hydroxylated (0001) surface of α-Al2O3 with a bridging OH density of 15.3 nm⁻², surface O atom (bonded to H and 2 Al, and to Zr of the adsorbate; level with the adsorbate-free surface's top heavy atom) beside the adsorbed product of the step O-H* + O-ZrCl3* → (O)2ZrCl2* + HCl (earlier: ZrCl4 binds at O-H and loses Cl as HCl), areal coverage of 0.73 per square nanometer by HSE06 ΔSCF on r2SCAN+rVV10 geometries (remark: its lab check passed, but had no case like this; the product may have lower forms) -> core-level O 1s binding energy (from the vacuum level of the adsorbate-free surface, calibrated to one measured line) 535.70 eV, core-level O 1s binding-energy shift (relative to the substrate's own line) 1.55 eV
hydroxylated monoclinic HfO2(-111), with 2.3 terminal OH and 2.3 bridging OH per nm², surface O atom (bonded to Hf, and to Hf of the adsorbate; accepting an H bond from O; 0.1 Å above the adsorbate-free surface's top heavy atom) beside the adsorbed product of the step O-Hf(MeCp)2(OMe)* + H2O → O-Hf(MeCp)2(OH)* + MeOH (earlier: Hf(MeCp)2Me(OMe) binds at O-H and loses Me as CH4), coverage 0.76 per nm² by r2SCAN ΔSCF on r2SCAN+rVV10 geometries (remark: its lab check passed, but had no case like this; the product may have lower forms) -> core-level O 1s binding energy (from the vacuum level of the adsorbate-free surface, calibrated to one measured line) 534.70 eV, core-level O 1s binding-energy shift (relative to the substrate's own line) -0.51 eV, initial-state part of the O 1s shift (relative to the substrate's own line) -0.46 eV, final-state (screening) part of the O 1s shift (relative to the substrate's own line) -0.05 eV